Computed values

r2SCAN run on CdZnS2 (Cm) finished: ρ = 4.501 g/cm³, average nearest-neighbor distance ⟨dNN⟩ = 2.385 Å, lattice constant a = 6.898 Å, cell parameter along the b axis = 11.95 Å, c = 6.496 Å, β (conventional cell) = 90.03 °
PBE run on AlIn2GaN2As2 (P2) finished: ρ = 5.471 g/cm³, average nearest-neighbor distance ⟨dNN⟩ = 2.182 Å, lattice constant a = 5.305 Å, cell parameter along the b axis = 5.349 Å, c = 5.393 Å, β (conventional cell) = 90.84 °
PBEsol run on CsKAgInCl6 (F-43m) finished: ρ = 3.675 g/cm³, average nearest-neighbor distance ⟨dNN⟩ = 2.758 Å, lattice constant a = 10.32 Å, mean nearest-neighbour (NN) distance of cesium for a coordination number of 12 = 3.648 Å, mean nearest-neighbour (NN) distance of potassium for a coordination number of 12 = 3.648 Å
rev-vdW-DF2 run on Sn6CuZnO8 (I4mm) finished: ρ = 5.826 g/cm³, average nearest-neighbor distance ⟨dNN⟩ = 2.141 Å, lattice constant a = 5.451 Å, c = 18.59 Å, mean nearest-neighbour (NN) distance of copper for a coordination number of 4 = 1.953 Å, mean nearest-neighbour (NN) distance of zinc for a coordination number of 4 = 2.006 Å
PBEsol run on NiKRbF6 (F-43m) finished: ρ = 3.520 g/cm³, average nearest-neighbor distance ⟨dNN⟩ = 2.042 Å, lattice constant a = 8.247 Å, mean nearest-neighbour (NN) distance of potassium for a coordination number of 12 = 2.929 Å, mean nearest-neighbour (NN) distance of rubidium for a coordination number of 12 = 2.929 Å
PBE run on NbV2B3 (P-3m1) finished: ρ = 5.899 g/cm³, average nearest-neighbor distance ⟨dNN⟩ = 2.181 Å, lattice constant a = 3.126 Å, c = 7.557 Å, mean nearest-neighbour (NN) distance of boron for a coordination number of 6 = 2.202 Å
PBE run on Nb3Hf2CN4 (Immm) finished: ρ = 10.34 g/cm³, average nearest-neighbor distance ⟨dNN⟩ = 2.221 Å, lattice constant a = 3.168 Å, cell parameter along the b axis = 4.447 Å, c = 16.04 Å, mean nearest-neighbour (NN) distance of hafnium for a coordination number of 6 = 2.235 Å
PBEsol run on Ga3Al3As2P4 (Cm) finished: ρ = 3.699 g/cm³, average nearest-neighbor distance ⟨dNN⟩ = 2.375 Å, lattice constant a = 17.01 Å, cell parameter along the b axis = 3.909 Å, c = 7.821 Å, β (conventional cell) = 103.3 °
PBE run on Co4Ti4Sb3As (P-43m) finished: ρ = 7.293 g/cm³, average nearest-neighbor distance ⟨dNN⟩ = 2.504 Å, lattice constant a = 5.824 Å, mean nearest-neighbour (NN) distance of antimony for a coordination number of 4 = 2.541 Å, mean nearest-neighbour (NN) distance of arsenic for a coordination number of 4 = 2.466 Å
PBE run on Zn2Mg2Si4P5N3 (P1) finished: ρ = 3.134 g/cm³, average nearest-neighbor distance ⟨dNN⟩ = 2.014 Å, lattice constant a = 5.643 Å, cell parameter along the b axis = 6.247 Å, c = 7.344 Å, mean nearest-neighbour (NN) distance of nitrogen for a coordination number of 2 = 1.788 Å
PBE run on Rb2HfI3Cl3 (Fmm2) finished: ρ = 3.875 g/cm³, average nearest-neighbor distance ⟨dNN⟩ = 2.916 Å, lattice constant a = 10.73 Å, cell parameter along the b axis = 11.62 Å, c = 11.50 Å, mean nearest-neighbor distance dNN(Cl) = 2.428 Å
PBEsol run on GeCSi6 (P-42m) finished: ρ = 3.003 g/cm³, average nearest-neighbor distance ⟨dNN⟩ = 2.131 Å, mean nearest-neighbour (NN) distance of germanium for a coordination number of 4 = 2.363 Å, mean nearest-neighbour (NN) distance of carbon for a coordination number of 4 = 2.006 Å
PBEsol run on Sc3AlN4 (C2/m) finished: ρ = 4.285 g/cm³, average nearest-neighbor distance ⟨dNN⟩ = 2.154 Å, lattice constant a = 20.33 Å, cell parameter along the b axis = 3.098 Å, c = 5.387 Å, β (conventional cell) = 95.35 °
PBEsol run on Na5KSb2O8 (P2) finished: ρ = 4.212 g/cm³, average nearest-neighbor distance ⟨dNN⟩ = 2.137 Å, lattice constant a = 5.490 Å, cell parameter along the b axis = 6.721 Å, c = 6.007 Å, β (conventional cell) = 110.8 °
r2SCAN run on Nb2TaN3 (R32) finished: ρ = 10.43 g/cm³, average nearest-neighbor distance ⟨dNN⟩ = 2.225 Å, lattice constant a = 5.107 Å, c = 8.642 Å, mean nearest-neighbour (NN) distance of tantalum for a coordination number of 6 = 2.224 Å, mean nearest-neighbour (NN) distance of niobium for a coordination number of 6 = 2.233 Å
PBE+D3(BJ) run on Sb4Se3S3 (P2/m) finished: ρ = 5.461 g/cm³, average nearest-neighbor distance ⟨dNN⟩ = 2.743 Å, lattice constant a = 6.844 Å, cell parameter along the b axis = 3.951 Å, c = 9.488 Å, β (conventional cell) = 103.6 °